DFT results

We ran DFT-LDA on Sr_La in LaNbSi₃ [P6₃/mmc] (1 out of 6) and found that its N(E) within ~0.4 eV of EF is 0.431 states/eV per atom. When Pb_Ru in CsCl-type RuSi [Pm3̄m] (12.5% Pb doping) is calculated with DFT (PBEsol), the N(E) within ~0.4 eV of EF is 0.603 states/eV per atom. We ran OFR2 on TiPt₄Au₄ [Cm] and found that its N(E) within ~0.4 eV of EF is 0.407 states/eV per atom. We ran BEEF-vdW on Ru₃Co₂NiCu₂ [C222] and found that its N(E) within ~0.4 eV of EF is 1.324 states/eV per atom, its spin polarization ratio near the Fermi energy is -20.43 % and its maximum site-projected spin moment is 1.381 Bohr magnetons. When Mo substituting for Ta (next to 4 Nb and 4 Ta) in Ta3Nb2 [I4/mmm] (1 in 15) is calculated with rev-vdW-DF2, the N(E) within ~0.4 eV of EF is 1.326 states/eV per atom. When neutral V_Pt (13-fold site) in SrCaPt₈B₂ [P3̄1m] (supercell of 36 atoms) is calculated with hybrid DFT (HSE06), the N(E) within ~0.4 eV of EF is 0.326 states/eV per atom. We ran rev-vdW-DF2 on TiNb₂TaC₄ [P4/mmm] and found that its N(E) within ~0.4 eV of EF is 0.350 states/eV per atom. We ran DFT-LDA on YMn₂Si [R3m] and found that its N(E) within ~0.4 eV of EF is 0.839 states/eV per atom. We ran hybrid DFT (HSE06) on Pd_Pt in PtZn₇ [Fm3̄m] (25% Pd doping) and found that its N(E) within ~0.4 eV of EF is 0.201 states/eV per atom. We ran AM05 on neutral Ni_Sb (next to 3 Ni and 1 Sb) in Ni₃AuSb₈ [R3̄] (supercell of 48 atoms) and found that its N(E) within ~0.4 eV of EF is 0.471 states/eV per atom. When MnSbTe [P2₁/c] is calculated with PBEsol+SOC, the N(E) within ~0.4 eV of EF is 0.653 states/eV per atom, the maximum site-projected spin moment is 1.624 Bohr magnetons and the highest atom-resolved orbital moment mL in absolute value is 0.056 Bohr magnetons. We ran DFT (r2SCAN) on Sc₄RhCo₂Zn [R3̄m] and found that its N(E) within ~0.4 eV of EF is 0.583 states/eV per atom, its spin polarization ratio near the Fermi energy is -2.73 % and its maximum site-projected spin moment is 1.356 Bohr magnetons. We ran hybrid DFT (HSE06) on neutral Mo_Ta in TaMo₄Si₃ [C2/c] (supercell of 32 atoms) and found that its N(E) within ~0.4 eV of EF is 0.482 states/eV per atom. When neutral V_Pt (next to 7 Al and 1 Ni) in Pt₃NiCuAl₇ [Amm2] (supercell of 24 atoms) is calculated with r2SCAN+rVV10, the N(E) within ~0.4 eV of EF is 0.380 states/eV per atom. We ran DFT (r2SCAN) on neutral V_Sn (site 3 of 5) in Ca₃LaSn₁₂ [P4/mmm] (supercell of 32 atoms) (remark: doubtful) and found that its N(E) within ~0.4 eV of EF is 0.468 states/eV per atom. We ran rev-vdW-DF2 on Hf_Zr in ZrAl₃ [C2/m] (1 out of 8) and found that its N(E) within ~0.4 eV of EF is 0.261 states/eV per atom. When Ga_In in Ag₂InSe₂S [Cc] (1 out of 6) is calculated with N12, the N(E) within ~0.4 eV of EF is 0.557 states/eV per atom. We ran DFT (r2SCAN) on Sn_Ga (site 1 of 3) in Ca₂IrPd₃Ga₄ [C222] (1 out of 12) and found that its N(E) within ~0.4 eV of EF is 0.410 states/eV per atom. We ran DFT (PBEsol) on a neutral Te interstitial in Sc8As3Te3Se [R-3m] (30-atom cell) and found that its N(E) within ~0.4 eV of EF is 0.481 states/eV per atom. We ran r2SCAN+SOC on a neutral Zr-on-Ga antisite in ZrCuGa [F-43m] (48-atom cell) and found that its N(E) within ~0.4 eV of EF is 0.274 states/eV per atom. We ran SG4 on neutral W_Nb in NbW₇ [R3̄m] (supercell of 32 atoms) and found that its N(E) within ~0.4 eV of EF is 0.423 states/eV per atom. When a neutral Mo vacancy (site 1 of 3) in TaWMo6 [P4/mmm] (32-atom cell) is calculated with r2SCAN+SOC, the N(E) within ~0.4 eV of EF is 0.572 states/eV per atom. When CrNbCN [P4/mmm] is calculated with DFT (r2SCAN), the N(E) within ~0.4 eV of EF is 0.326 states/eV per atom and the maximum site-projected spin moment is 2.796 Bohr magnetons. We ran DFT (PBEsol) on neutral V_Ta (site 3 of 7) in Ta₁₃W₃ [Amm2] (supercell of 32 atoms) and found that its N(E) within ~0.4 eV of EF is 1.071 states/eV per atom. We ran rVV10 on a neutral S vacancy (next to 2 Mo and 1 Ta) in ZrTa2MoS8 [Pmm2] (24-atom cell) and found that its N(E) within ~0.4 eV of EF is 0.451 states/eV per atom, its spin polarization ratio near the Fermi energy is 7.43 %, its net spin magnetization integrated over the cell is 2.093 Bohr magnetons and its maximum site-projected spin moment is 0.337 Bohr magnetons. We ran DFT (r2SCAN) on FeCoAs4 [P2/m] (remark: doubtful: the average over energy may be far from the value at the Fermi level itself, and can even change the other way) and found that its N(E) within ~0.4 eV of EF is 0.208 states/eV per atom. When Mg_Sc in MgZn2-type ScTc₂ (1 out of 12) is calculated with DFT-LDA, the N(E) within ~0.4 eV of EF is 0.896 states/eV per atom. When a neutral Si vacancy (site 3 of 5) in MoSi5C6 [P3m1] (48-atom cell) is calculated with SCAN+rVV10, the N(E) within ~0.4 eV of EF is 0.194 states/eV per atom. When neutral Ta_Hf in HfTaSe₃Te [P3m1] (supercell of 24 atoms) is calculated with rVV10, the N(E) within ~0.4 eV of EF is 0.470 states/eV per atom. We ran OFR2 on NbMo₂SiC₄ [P3m1] and found that its N(E) within ~0.4 eV of EF is 0.485 states/eV per atom. When neutral Cᵢ in Ca₄Au₅Si₃ [Cm] (supercell of 36 atoms) is calculated with hybrid DFT (HSE06), the N(E) within ~0.4 eV of EF is 0.275 states/eV per atom. When Nb_Ti in Ti₂IrRhNi₂Al₂ [P4̄m2] (1 out of 8) is calculated with hybrid DFT (HSE06), the N(E) within ~0.4 eV of EF is 0.562 states/eV per atom.